Simulation summary

r2SCAN run on Ca₂Ga₂S₅ (P-3m1) finished: r2SCAN-calculated ε_inf = 5.10
r²SCAN+U ΔSCF, scaled to measurement run on Sr₃Ga₃Ge₂NbO₁₄ (P321) finished: estimated position of the lowest-energy 4f–5d absorption of trivalent cerium = 3.61 eV